Computed values

a shorted capacitor of wurtzite Al0.67Sc0.33N (0001) between Mo(110) electrodes, 8 cation planes thick, ordered alloy with zigzag chains of the rarer cation, bcc Mo strained to fit the film, abrupt single-domain model, with 2/3 N added for each outermost cation at its top interface, polarized toward the top interface, at the interface that the polarization points away from
functional: r2SCAN+rVV10
remark: not checked against measurements
2D density of Sc(film)···Mo(electrode) close contacts: 15.7 per nm²
shortest Sc(film)–Mo(electrode) distance: 2.75 angstrom
mean separation of film Sc and electrode Mo atoms in contact across the interface: 3.29 angstrom